First-principles data

A neutral Cu-on-Po antisite (CuPo) in Ba2 Cu1 O6 Po1 (Fm-3m) (pure-element reservoirs, 40-atom supercell) was studied in PBEsol (remark: doubtful), where its E_form equals 3.29 eV.
A neutral missing Ge atom (VGe) in a sheet of Al1 Ge1 Te3 (pure-element reservoirs, 40-atom supercell) was studied in LDA (remark: doubtful: it includes the strain energy of another functional's geometry), where its E_form equals 2.37 eV.
A neutral Cl-on-Br antisite (ClBr) in Br1 Cl1 Rb1 Tl1 (P4/mmm) (pure-element reservoirs, 32-atom supercell) was studied in PET-OMAD-S (machine-learned potential), where its E_form equals -0.28 eV.
A neutral missing Mn atom (VMn) (site 1 of 4) in intermetallic Ti3Mn8Al (P3m1) (pure-element reservoirs, 36-atom supercell) was studied in optB88-vdW (remark: doubtful: it includes the strain energy of another functional's geometry), where its E_form equals 2.81 eV.
A neutral Tl vacancy (next to 3 Cl and 1 S) in Tl3SCl (C2/m) (30-atom cell, from the pure elements) was studied in r²SCAN+rVV10, where its E_form equals 0.97 eV.
A neutral native K interstitial (K_i) in I6 K1 Mn1 Sb1 (P312) (pure-element reservoirs, 27-atom supercell) was studied in LDA (remark: doubtful: it includes the strain energy of another functional's geometry), where its E_form equals -1.40 eV.
A neutral I-on-Br antisite (IBr) in Br1 H2 I1 Sr2 (P4mm) (pure-element reservoirs, 24-atom supercell) was studied in PBEsol, where its E_form equals 0.62 eV.
A neutral Zn-on-Sn antisite (ZnSn) in intermetallic ScZnSn (Pnma) (pure-element reservoirs, 24-atom supercell) was studied in MACE-MPA-0 (machine-learned potential), where its E_form equals -0.03 eV.
A neutral missing Pd atom (VPd) (site 2 of 7) in intermetallic Pd11In5 (P2/m) (32-atom simulation cell, In-rich chemical potentials) was studied in r2SCAN, where its E_form equals 0.42 eV.
Within MACE-MPA-0+D3(BJ) (machine-learned potential), a neutral Al interstitial in CdAl2S3Se (P1) (35-atom cell, from the pure elements) is found to have an E_form of 2.34 eV.
Within LDA, a neutral missing K atom (VK) in rubidium potassium hydride Rb3KH4 (Pm-3m) (pure-element reservoirs, 32-atom supercell) (remark: doubtful: it includes the strain energy of another functional's geometry) is found to have an E_form of 2.85 eV.
A neutral missing W atom (VW) (next to 8 W) in intermetallic TiTa2W5 (I4/mmm) (pure-element reservoirs, 32-atom supercell) was studied in PET-OMAD-S (machine-learned potential), where its E_form equals 4.76 eV.
Within rVV10, a neutral missing Li atom (VLi) in Cl6 Li2 Te1 (P-31m) (pure-element reservoirs, 27-atom supercell) is found to have an E_form of 4.40 eV.
A neutral S vacancy in Al2SSe2 (Imm2) (45-atom cell, from the pure elements) was studied in PBEsol, where its E_form equals 2.36 eV.
A neutral Cu-on-Te antisite (CuTe) (next to 3 Cu and 1 In) in copper indium telluride (Pmn2_1) (pure-element reservoirs, 32-atom supercell) was studied in HSE06 (remark: doubtful: it includes the strain energy of another functional's geometry), where its E_form equals 2.11 eV.
Within r2SCAN, a neutral missing Ta atom (VTa) (site 3 of 4) in C1 N2 Nb1 Ta2 (Cm) (pure-element reservoirs, 36-atom supercell) is found to have an E_form of 3.87 eV.